Calculated properties

formula & symmetry & functional & Voigt–Reuss–Hill shear modulus [GPa] & Young's modulus (Voigt–Reuss–Hill average) [GPa] & single-crystal elastic constant C11 [GPa] & single-crystal elastic constant C12 [GPa] & single-crystal elastic constant C13 [GPa] & single-crystal elastic constant C33 [GPa] \\
\hline
trigonal ZrTaNb & P3m1 & PET-OMat-S (machine-learned potential) & 29.60 & 82.74 & 171.0 & 124.4 & 111.0 & 179.9 \\